First-principles data

According to RPBE ΔSCF on r²SCAN+rVV10 geometries, a B atom (in BH2; bonded to 2 H, and to 4 Ta of the surface) of the adsorbed product of the step BH3 → BH2* + H* on bare Ta(110) (coverage 0.81 per nm²) (remark: its lab check passed, but had no case like this; the product may have lower forms) has an E$_B$(B 1s) (E$_F$ = 0, calibrated to one experimental line) of 188.08 eV.
At the r²SCAN ΔSCF on r²SCAN+rVV10 geometries level, a B atom (bonded to 4 H, and to 3 Ru of the surface) of intact adsorbed BH3 on Ru(0001) fully covered with fcc-site H (coverage 0.99 per nm²) (remark: its lab check passed, but had no case like this; a bond of the surface opens) shows an E$_B$(B 1s) (E$_F$ = 0, calibrated to one experimental line) of 189.11 eV.